Simulation summary

Q: What does PBE give for the (110) facet of CsCl-type CoFe (slab thickness = 6.0 Å)?
A: The net magnetic moment μ is 2.25 μB/atom.

Q: What does rVV10 give for Bi substituting for Pt (next to 3 S and 3 Se) in Pt3S4Se2 in P-3m1 (8.33% Bi)?
A: The a-axis lattice constant is 3.705 angstrom, the unit-cell parameter c is 15.60 angstrom, the mean distance between the dopant and its 6 nearest neighbours is 2.772 angstrom and the volumetric strain based on volume per atom is 2.704 %.

Task: estimate the r²SCAN result for the (100) facet of Pb4SnS5 in No. 139 (slab thickness = 8.5 Å).
Answer: EA 3.24 eV

Q: What does PBEsol give for TiAlO3 in No. 161?
A: The density ρ is 4.311 g cm⁻³, the mean nearest-neighbor separation is 1.898 angstrom, the a-axis lattice constant is 4.959 angstrom, the unit-cell parameter c is 13.33 angstrom, the avg. distance from Al to its 6 NNs is 1.932 angstrom and the avg. distance from Ti to its 6 NNs is 2.040 angstrom.

Q: What does PBEsol give for the (11-20) facet of MgIn2TiN4 in No. 187 (slab thickness = 7.0 Å)?
A: The surface energy is 1.28 J/m^2.

Task: estimate the PET-MAD-S 1.6 (machine-learned potential) result for Al6AsP2Sb3 in No. 157.
Answer: B_0 62 GPa

Task: estimate the MACE-MPA-0 (machine-learned potential) result for ordered Hf0.5Zr0.5O2 in No. 65.
Answer: volume per atom 13.0 Å^3/atom

Q: What does MACE-MPA-0 (machine-learned potential) give for the (100) facet of Fe3Ni2 in No. 12 (slab thickness = 11.3 Å) (remark: doubtful: the cells may differ in a second way, such as a distortion that only some of them made, so their differences needn't come from the stated change)?
A: The surface energy is 2.37 J/m^2.

Task: estimate the PBE result for the (100) facet of ordered Hf0.5Zr0.5Si0.5Ge0.5 in No. 31 (slab thickness = 3.8 Å).
Answer: N(E) within ~0.2 eV of E_F 0.633 states/eV per atom

Task: estimate the PBE result for L11 PtPd (remark: doubtful).
Answer: N(E) within ~0.4 eV of E_F 1.539 states/eV per atom

Q: What does PBE give for the point defect Hf_Zr in baddeleyite (ZrO2) (1/8 substitution) (remark: doubtful: it includes the strain energy of another functional's geometry)?
A: The substitution energy E_sub is 0.01 eV.

Task: estimate the PBEsol result for the (110) facet of W (slab thickness = 11.2 Å).
Answer: N(E) within ~0.2 eV of E_F 0.670 states/eV per atom